DFT results

We ran EAM (force field) on TaMo2 (space group P4/mmm) and found that its shear modulus (VRH average) is 99.69 GPa, its E_VRH is 262.0 GPa, its elastic stiffness constant C11 is 356.6 GPa, its elastic stiffness constant C12 is 171.9 GPa, its elastic stiffness constant C13 is 172.2 GPa and its elastic stiffness constant C33 is 364.9 GPa. We ran MACE-MPA-0 (machine-learned potential) on CoPt4 (space group I4/m) and found that its shear modulus (VRH average) is 83.93 GPa, its E_VRH is 226.8 GPa, its elastic stiffness constant C11 is 348.7 GPa, its elastic stiffness constant C12 is 190.7 GPa, its elastic stiffness constant C13 is 219.8 GPa and its elastic stiffness constant C33 is 328.6 GPa. When Zr2ZnAl (space group P4/mmm) is calculated with MACE-MPA-0 (machine-learned potential), the shear modulus (VRH average) is 47.59 GPa, the E_VRH is 123.5 GPa, the elastic stiffness constant C11 is 139.6 GPa, the elastic stiffness constant C12 is 73.15 GPa, the elastic stiffness constant C13 is 85.22 GPa and the elastic stiffness constant C33 is 150.0 GPa. We ran PBEsol on HfIn2MgO6 (space group R3) and found that its shear modulus (VRH average) is 68.73 GPa, its E_VRH is 180.3 GPa, its elastic stiffness constant C11 is 277.7 GPa, its elastic stiffness constant C12 is 136.3 GPa and its elastic stiffness constant C13 is 101.2 GPa. We ran MACE-MPA-0 (machine-learned potential) on InTlK2Br4 (space group P2/m) and found that its shear modulus (VRH average) is 6.32 GPa, its E_VRH is 16.78 GPa, its Poisson's ratio νH in the Hill approximation is 0.328, its longitudinal sound speed in the polycrystalline material is 2.525 km/s, its transverse wave speed cT in a polycrystalline solid is 1.277 km/s and its Debye temperature (elastic) is 126.3 K. When V2Mo4C3 (space group P31m) is calculated with SevenNet-l3i5 (machine-learned potential), the shear modulus (VRH average) is 78.84 GPa, the E_VRH is 211.0 GPa, the elastic stiffness constant C11 is 317.1 GPa, the elastic stiffness constant C12 is 131.8 GPa, the elastic stiffness constant C13 is 182.0 GPa and the elastic stiffness constant C33 is 349.8 GPa. We ran PET-OMat-S (machine-learned potential) on TaCa3N3 (space group Cmcm) and found that its shear modulus (VRH average) is 42.76 GPa, its E_VRH is 109.0 GPa, its Poisson's ratio νH in the Hill approximation is 0.274, its longitudinal sound speed in the polycrystalline material is 5.407 km/s, its transverse wave speed cT in a polycrystalline solid is 3.015 km/s and its Debye temperature (elastic) is 386.4 K. When GaIn3NAs3 (space group P3m1) is calculated with PET-OMat-S (machine-learned potential), the shear modulus (VRH average) is 26.96 GPa, the E_VRH is 70.07 GPa, the elastic stiffness constant C11 is 91.97 GPa, the elastic stiffness constant C12 is 40.96 GPa, the elastic stiffness constant C13 is 35.26 GPa and the elastic stiffness constant C33 is 119.2 GPa. When BiCdNa (space group F-43m) is calculated with PBEsol, the shear modulus (VRH average) is 14.24 GPa, the E_VRH is 37.20 GPa, the elastic stiffness constant C11 is 49.31 GPa, the elastic stiffness constant C12 is 23.20 GPa, the elastic stiffness constant C44 is 15.10 GPa and the Poisson's ratio νH in the Hill approximation is 0.306. We ran PET-MAD-S 1.6 (machine-learned potential) on W3Nb2Mo (space group P4/mmm) and found that its shear modulus (VRH average) is 71.40 GPa, its E_VRH is 189.0 GPa, its elastic stiffness constant C11 is 279.2 GPa, its elastic stiffness constant C12 is 127.2 GPa, its elastic stiffness constant C13 is 129.8 GPa and its elastic stiffness constant C33 is 274.4 GPa. When Ga6RuFe (space group Pmn21) is calculated with PET-OMat-S+D3(BJ) (machine-learned potential), the shear modulus (VRH average) is 62.75 GPa, the E_VRH is 158.3 GPa, the max. Γ phonon freq. (computed cell) is 335.7 cm⁻¹, the ΔE_mix vs. P42/mnm FeGa3 and P42/mnm RuGa3 is 7.996 meV atom⁻¹, the Poisson's ratio νH in the Hill approximation is 0.261 and the longitudinal sound speed in the polycrystalline material is 5.192 km/s. When V2ZrTiN4 (space group Cmmm) is calculated with PET-MAD-S 1.6 (machine-learned potential) (remark: not the ground state), the shear modulus (VRH average) is 134.5 GPa, the E_VRH is 347.5 GPa, the Poisson's ratio νH in the Hill approximation is 0.292, the longitudinal sound speed in the polycrystalline material is 8.531 km/s, the transverse wave speed cT in a polycrystalline solid is 4.621 km/s and the Debye temperature (elastic) is 717.6 K. When In2Ag3Pd3Pt3Si (space group Cmm2) is calculated with PET-OMat-S (machine-learned potential), the shear modulus (VRH average) is 14.04 GPa, the E_VRH is 40.58 GPa, the Poisson's ratio νH in the Hill approximation is 0.445, the longitudinal sound speed in the polycrystalline material is 3.401 km/s, the transverse wave speed cT in a polycrystalline solid is 1.070 km/s and the Debye temperature (elastic) is 141.8 K. When Ag2Na2SeTe (space group P-6m2) is calculated with PBEsol, the shear modulus (VRH average) is 12.83 GPa, the E_VRH is 34.07 GPa, the elastic stiffness constant C11 is 91.86 GPa, the elastic stiffness constant C12 is 62.00 GPa, the elastic stiffness constant C13 is 18.60 GPa and the elastic stiffness constant C33 is 21.30 GPa. When SrLaNO (space group R3m) is calculated with PET-OMat-S (machine-learned potential), the shear modulus (VRH average) is 49.10 GPa, the E_VRH is 126.1 GPa, the elastic stiffness constant C11 is 178.0 GPa, the elastic stiffness constant C12 is 67.65 GPa, the elastic stiffness constant C13 is 55.21 GPa and the elastic stiffness constant C33 is 165.4 GPa. We ran PET-MAD-S 1.6 (machine-learned potential) on ZrLiCsBr4Cl2 (space group C2) and found that its shear modulus (VRH average) is 5.16 GPa, its E_VRH is 13.60 GPa, its Poisson's ratio νH in the Hill approximation is 0.317, its longitudinal sound speed in the polycrystalline material is 2.448 km/s, its transverse wave speed cT in a polycrystalline solid is 1.267 km/s and its Debye temperature (elastic) is 128.3 K.